DFT results

We ran HSE06+D3(BJ) on Br3 Cl1 H3 I2 La3 [Cm] and found that its calculated electronic band gap is 4.53 eV.